## Ga on CdZnTe2(001)
r2SCAN with HSE06 band edges results
remark: this method failed a lab check: a barrier's change between two contacts on one III–V crystal; this method failed a lab check: a barrier's change between two nitrides or other such compounds on Si or Ge
n-type Schottky barrier height: 0.52 eV
p-type Schottky barrier height: 0.96 eV

## Co(0001) bonded to NaCl(001)
r2SCAN+rVV10 with HSE06 band edges results
n-type Schottky barrier height: 2.87 eV

## P63/mmc Pt2Si3(0001) on P63/mmc MoSe2(0001)
r2SCAN+rVV10 with HSE06 band edges results
remark: this method failed a lab check: a barrier's change between two metals on one substrate
n-type Schottky barrier height: 0.30 eV
p-type Schottky barrier height: 1.10 eV

## Ni2B on ZnO(10-10)
r2SCAN with HSE06 band edges results
remark: this method failed its lab check
n-type Schottky barrier height: -0.05 eV
p-type Schottky barrier height: 2.55 eV

## P6/mmm YB2(11-20) on R-3m RbLaO2(10-14)
r2SCAN+rVV10 with HSE06 band edges results
remark: this method failed a lab check: a barrier's change between two metals on one substrate
n-type Schottky barrier height: 1.06 eV
p-type Schottky barrier height: 3.68 eV

## Cr on InGaP2(001)
r2SCAN with HSE06 band edges results
remark: this method failed a lab check: a barrier's change between two contacts on one III–V crystal; this method failed a lab check: a barrier's change between two nitrides or other such compounds on Si or Ge
n-type Schottky barrier height: 0.73 eV
p-type Schottky barrier height: 1.00 eV

## P4/mmm NbRu(101) on R-3m RbLaSe2(10-14)
r2SCAN+rVV10 with HSE06 band edges results
remark: this method failed a lab check: a barrier's change between two metals on one substrate
n-type Schottky barrier height: 0.81 eV
p-type Schottky barrier height: 2.06 eV

## F_i at the TiC(111)/4H-SiC(0001) interface, 3.05×10¹⁴ per cm²
r2SCAN results
remark: the cell has a built-in field; a lone dopant may differ; an idealized interface; this method failed its lab check on Si and Ge
n-type Schottky barrier ΦBn: 0.74 eV
barrier height for hole injection from the contact: 1.86 eV

## amorphous Al0.5Ge0.5O1.5N0.17 on top of GaN
r2SCAN with hybrid band edges results
remark: a learned potential made the glass; this method failed a lab check: barrier for electrons
conduction band offset (barrier for electrons): 1.778 eV

## Y3Si5 on AlP(001)
r2SCAN with HSE06 band edges results
remark: this method failed a lab check: a barrier's change between two contacts on one III–V crystal; this method failed a lab check: a barrier's change between two nitrides or other such compounds on Si or Ge
n-type Schottky barrier height: 0.45 eV
p-type Schottky barrier height: 1.81 eV

## orthorhombic perovskite SrRuO3(100)/cubic CaF2(110) interface
r2SCAN+rVV10 with HSE06 band edges results
remark: this method failed a lab check: a barrier's change between two metals on one substrate
n-type Schottky barrier height: 2.31 eV
p-type Schottky barrier height: 7.18 eV

## MoNi3 on 3C-SiC(110)
r2SCAN with HSE06 band edges results
remark: this method failed its lab check
n-type Schottky barrier height: 0.54 eV
p-type Schottky barrier height: 1.68 eV

## cubic Yb(110)/cubic La2Hf2O7(110) interface
r2SCAN+rVV10 with HSE06 band edges results
remark: this method failed a lab check: a barrier's change between two metals on one substrate
n-type Schottky barrier height: 1.31 eV
p-type Schottky barrier height: 4.59 eV

## Er3Si5 on Si(110), with segregated O
r2SCAN with HSE06 band edges results
remark: this method failed its lab check; 4f levels left out
n-type Schottky barrier height: 0.50 eV
p-type Schottky barrier height: 0.61 eV

## YC2 on AlGaAs2(001)
r2SCAN with HSE06 band edges results
remark: this method failed its lab check
n-type Schottky barrier height: 0.70 eV
p-type Schottky barrier height: 1.04 eV

## CuSe2 on H-terminated diamond(100)
r2SCAN with HSE06 band edges results
remark: this method failed its lab check
n-type Schottky barrier height: 4.88 eV
p-type Schottky barrier height: 0.41 eV

## NbB on 3C-SiC(100)
r2SCAN with HSE06 band edges results
remark: this method failed its lab check
n-type Schottky barrier height: 0.45 eV
p-type Schottky barrier height: 1.77 eV

## amorphous Ga0.6Ti0.4O1.7 on top of GaN
r2SCAN with hybrid band edges results
remark: a learned potential made the glass; this method failed a lab check: barrier for electrons
conduction band offset (barrier for electrons): 1.248 eV

## I4/m Hf5Te4(110) on Fm-3m SrO(100)
r2SCAN+rVV10 with HSE06 band edges results
remark: this method failed a lab check: a barrier's change between two metals on one substrate
n-type Schottky barrier height: -0.05 eV
p-type Schottky barrier height: 4.82 eV

## P_(Ge,Si) at the NiSi0.5Ge0.5(010)/Si0.5Ge0.5(001) interface, 1.62×10¹⁴ per cm²
HSE06 results
remark: an idealized interface; the same calculation in r2SCAN failed its lab check
n-type Schottky barrier ΦBn: 0.71 eV
barrier height for hole injection from the contact: 0.21 eV

## sulfur replacing silicon at the interface between NiSi2(110) and Si(110), 1.59×10¹⁴ per cm²
r2SCAN results
remark: an idealized interface; this method failed its lab check
n-type Schottky barrier ΦBn: 0.24 eV
barrier height for hole injection from the contact: 0.54 eV

## CaCu5-type ThIr5(10-10)/tetragonal Si3Ge(210) [diamond structure (310)] interface
r2SCAN+rVV10 with HSE06 band edges results
remark: this method failed a lab check: a barrier's change between two metals on one substrate
n-type Schottky barrier height: 0.52 eV
p-type Schottky barrier height: 0.31 eV

## PtBi2 on 3C-SiC(100)
r2SCAN with HSE06 band edges results
remark: this method failed its lab check
n-type Schottky barrier height: 0.72 eV
p-type Schottky barrier height: 1.50 eV

## PtBi on 3C-SiC(001)
r2SCAN with HSE06 band edges results
remark: this method failed its lab check
n-type Schottky barrier height: 0.79 eV
p-type Schottky barrier height: 1.44 eV

## orthorhombic Nb2B3(010)/cubic AlP(110) interface
r2SCAN+rVV10 with HSE06 band edges results
remark: this method failed a lab check: a barrier's change between two metals on one substrate
n-type Schottky barrier height: 1.01 eV
p-type Schottky barrier height: 1.26 eV

## ScGa on ZnSe(001)
r2SCAN with HSE06 band edges results
remark: this method failed its lab check
n-type Schottky barrier height: 0.96 eV
p-type Schottky barrier height: 1.33 eV

## VSb2 on β-Ga2O3(100)
r2SCAN with HSE06 band edges results
remark: this method failed its lab check
n-type Schottky barrier height: 0.98 eV
p-type Schottky barrier height: 3.20 eV

## NbGe2 on Si(001)
r2SCAN with HSE06 band edges results
n-type Schottky barrier height: 0.43 eV
p-type Schottky barrier height: 0.69 eV

## WNi4 on CdS(0001)
r2SCAN with HSE06 band edges results
remark: this method failed its lab check
n-type Schottky barrier height: 0.14 eV
p-type Schottky barrier height: 2.02 eV

## B2 TbMg(111)/rhombohedral ScBO3(10-11) interface
r2SCAN+rVV10 with HSE06 band edges results
remark: this method failed a lab check: a barrier's change between two metals on one substrate; 4f levels left out
n-type Schottky barrier height: 0.84 eV
p-type Schottky barrier height: 5.48 eV

## monoclinic MoO2(010)/rhombohedral Al2O3(0001) interface
r2SCAN+rVV10 with HSE06 band edges results
remark: this method failed a lab check: a barrier's change between two metals on one substrate
n-type Schottky barrier height: 6.60 eV
p-type Schottky barrier height: 1.59 eV

## YPd3 on InGaP2(001)
r2SCAN with HSE06 band edges results
remark: this method failed its lab check
n-type Schottky barrier height: 1.02 eV
p-type Schottky barrier height: 0.71 eV